Within DFT-LDA, Ga3AlPN2As (Pm) is found to have a formation energy referenced to the Pm phases of Ga$_3$AlP$_3$As and Ga$_3$AlN$_3$As of 15.46 meV atom⁻¹.